First-principles data

When 15R-SiC in R3m is calculated with r²SCAN, the magnetic moment is 0.0 μB per atom.